## chalcopyrite CdSiAs₂ (I4̄2d), under biaxial strain of +2% in the (100) plane, other dimensions fixed
HISS results
remark: without LO-TO splitting
highest zone-center phonon frequency: 392 cm-1

## tetragonal LaAu₂ZnAl (I4̄m2)
r2SCAN meta-GGA results
lattice constant a: 4.293 Å
lattice constant c: 11.39 Å
density: 9.893 g/cm³
mean distance to the nearest neighbour: 2.742 Å

## trigonal In₂SnGeTe₆ (P31m)
rVV10 results
shear modulus (Hill average): 11.71 GPa
Young's modulus (Hill average): 30.55 GPa
highest zone-centre vibration of the computed cell: 227.7 cm⁻¹
energy of mixing from InGeTe3 and InSnTe3 in the P-31m structure: 2.122 meV/atom
Poisson's ratio (Hill average): 0.305

## monoclinic HgSbP (Cm)
r2SCAN+D3(BJ) results
formation energy: 0.13 eV/atom

## cubic CsO₄Cl
SevenNet-l3i5 (machine-learned potential) results
formation energy: -0.64 eV/atom
measured: CsO4Cl (Pnma): formation enthalpy -443.1 kJ/mol (298 K)

## ZrTi2Al2 (P4/mbm)
MACE-MPA-0 (machine-learned potential) results
lowest optical phonon at the zone centre (negative if imaginary): 81.71 cm⁻¹

## rhombohedral Ti₃NbC₄ (R3̄m)
HSE06 hybrid DFT results
volume: 10.3 Å³/atom

## rhombohedral Sc₂YAl₂N₅ (R3m), under biaxial strain of +3% in the (0001) plane, other dimensions fixed
HSE06 hybrid DFT results
lowest optical phonon at the zone centre (negative if imaginary): 79.80 cm⁻¹

## monoclinic Ba₃SrZn₂Bi₂Sb₂ (Pm)
DFT (PBEsol) results
bulk modulus: 33 GPa

## CrFe4 (I4/mmm)
DFT (PBEsol) results
computed band gap: 0.00 eV

## LaGaOSe2 (Aem2)
HSE06 hybrid DFT results
computed band gap: 2.07 eV

## trigonal Ba₃HfTiSnO₉ (P3m1)
HSE06 hybrid DFT results
remark: doubtful: it includes the strain energy of another functional's geometry
energy of mixing from Ba3HfSn2O9 and Ba3HfTi2O9 in the P-3m1 structure: -1.151 meV/atom